Simulation summary

WC run on monoclinic Y2CuAgSe4 [No. 6] (remark: doubtful: it includes the strain energy of another functional's geometry) finished: mixing enthalpy with respect to P2/m YCuSe2 and P2/m YAgSe2 = 7.980 meV per atom
HSE12s run on triclinic Cs4Al4AsTe7 [No. 1], middle pair finished: computed largest spacing between adjacent energy levels near the Fermi level = 1.304 eV, computed occupied-unoccupied gap = 0.956 eV, cell spin magnetic moment = 2 μ_B, maximum spin magnetic moment on a single atom = 0.426 μ_B
revTPSS run on trigonal Rb3Te2Se [No. 143] (remark: doubtful: it includes the strain energy of another functional's geometry) finished: mixing enthalpy with respect to P-62m RbSe and P-62m RbTe = 6.034 meV per atom
HSE06 hybrid DFT run on monoclinic MoSi2O6 (001) surface [No. 15], 7.3 Å film finished: avg. NN distance r_NN = 1.641 Å, slab thickness d between the centres of the outermost atoms = 7.169 Å, shortest interatomic distance d_min = 1.522 Å
DFT-LDA run on trigonal Y3PdZn3Ge2 [No. 157], neutral vacant yttrium site (VY), 54-atom cell finished: near-Fermi-level density of states (DOS, window half-width ≈ 0.4 eV) = 0.429 states/eV per atom
GGA-PBEsol run on Sc4CSe2S [I-4m2] finished: near-Fermi-level density of states (DOS, window half-width ≈ 0.4 eV) = 0.372 states/eV per atom, highest zone-center phonon frequency of the computed cell = 533.2 1/cm
MS-PBEl run on trigonal IrSn [No. 164], zinc-on-tin substitution (ZnSn), 1 in 18 finished: near-Fermi-level density of states (DOS, window half-width ≈ 0.4 eV) = 0.470 states/eV per atom
GGA-PBEsol run on orthorhombic CsHg2InTe4 [No. 23], neutral vacant cesium site (VCs), 32-atom cell, from the pure elements (remark: doubtful) finished: formation energy E_f = 3.70 eV
r2SCAN+D4 run on monoclinic La2Cu2Ga [No. 12], gold-on-copper substitution (AuCu), 1 in 14 finished: near-Fermi-level density of states (DOS, window half-width ≈ 0.4 eV) = 0.799 states/eV per atom
DFT-LDA run on BaAu2O2 [I41/amd], neutral Ba vacancy, 30-atom cell, from the pure elements (remark: doubtful: it includes the strain energy of another functional's geometry) finished: formation energy E_f = 6.10 eV
r2SCAN+D3(BJ) run on InGa2PAs2 [P3m1], C substituting for P (site 2 of 2), 1 in 8 (remark: doubtful) finished: cell spin magnetic moment = 0.499 μ_B, maximum spin magnetic moment on a single atom = 0.019 μ_B
HISS run on SnZnTe2 [P63mc], sheet, 3 layers finished: computed band gap = 0.00 eV
HSE06 hybrid DFT run on Mg3BN3 [P63/mmc], Sc substituting for Mg (3-fold site), 1 in 18 finished: computed largest spacing between adjacent energy levels near the Fermi level = 1.740 eV, computed occupied-unoccupied gap = 0.000 eV
r2SCAN+D3(BJ) run on AgCN4H4 [P-1], neutral H vacancy (site 3 of 4), 40-atom cell finished: cell spin magnetic moment = 1 μ_B
PBEsol+DMFT run on tetragonal NbIr [No. 123], aluminum-on-niobium substitution (AlNb), 25% Al finished: largest long-lived d-shell local moment in the paramagnetic state = 0.105 μ_B, highest instantaneous on-site magnetic moment of the d electrons = 1.711 μ_B
r2SCAN meta-GGA run on orthorhombic Cs2ZnS2 [No. 72], barium-on-cesium substitution (BaCs), 1 in 12 (remark: doubtful: the run may have ended in a false, metastable or unconverged electronic or spin state) finished: cell spin magnetic moment = 0.221 μ_B, maximum spin magnetic moment on a single atom = 0.038 μ_B
r2SCAN meta-GGA run on ZrSn4S10, phosphorus-on-sulfur substitution (PS) (site 2 of 5) in a sheet, 1 in 20 finished: lattice parameter a = 3.692 Å, cell length b = 16.17 Å, z_max − z_min of the atomic positions = 3.034 Å, avg. dopant–NN distance (3 neighbors) = 2.573 Å, relative change in area per atom = 1.097 %
r2SCAN+rVV10 run on tetragonal Pd2Ni [No. 139], neutral vacant nickel site (VNi), 27-atom cell finished: near-Fermi-level density of states (DOS, window half-width ≈ 0.4 eV) = 0.992 states/eV per atom, spin polarization near E_F = -60.81 %, maximum spin magnetic moment on a single atom = 1.117 μ_B
GGA-PBEsol run on Pd8AuZn2 [C2/m] finished: near-Fermi-level density of states (DOS, window half-width ≈ 0.4 eV) = 0.844 states/eV per atom, modulus of rigidity (Hill average) = 54.88 GPa, polycrystalline Young's modulus (Hill) = 149.9 GPa, Poisson's ratio (Hill) = 0.366, polycrystalline P-wave velocity = 4.598 km/s, S-wave velocity of the polycrystalline material = 2.114 km/s
r2SCAN meta-GGA run on hexagonal Sc2ZrS3 [No. 194], molybdenum-on-zirconium substitution (MoZr), 1 in 6 finished: lattice parameter a = 3.656 Å, length of lattice vector c = 18.74 Å, avg. dopant–NN distance (6 neighbors) = 2.523 Å, relative change in volume per atom = 1.295 %
DFT-LDA run on Rh3Ni4, (001) film, about 12 Å thick ({100} on the underlying cubic axes), with Co for the outermost Rh finished: net magnetization = 0.96 Bohr magnetons per atom
HSE06 hybrid DFT run on orthorhombic KAuSe [No. 63], zinc-on-gold substitution (ZnAu), 1 in 8 (remark: doubtful: a missing or small moment may come from starting with too little spin, or none) finished: computed largest spacing between adjacent energy levels near the Fermi level = 2.139 eV, computed occupied-unoccupied gap = 0.000 eV
r2SCAN meta-GGA run on tetragonal Ti2RuNi2Al5 [No. 123], cadmium-on-aluminum substitution (CdAl) (13-fold site), 1 in 20 finished: lattice parameter a = 2.906 Å, length of lattice vector c = 16.58 Å, avg. dopant–NN distance (13 neighbors) = 2.808 Å, relative change in volume per atom = 0.853 %
r2SCAN meta-GGA run on orthorhombic Sr2Pd4ZnP3 [No. 21], gold-on-palladium substitution (AuPd) (site 1 of 3), 1 in 12 finished: substitution energy E_sub = 0.75 eV